Computed values

Calculations on PbSnS2 (space group C2/m) with GGA-PBEsol (remark: doubtful: it relaxed to a cell whose proportions differ from the given one's by over 8%) yield a mean atomic volume of 25 Å^3/atom.
With r²SCAN+SOC, we obtain for a (010) slab of ordered Cd0.5Zn0.5O (space group Cmc21) (19.0-Å-thick slab) an E_vac − E_VBM of 5.4 eV.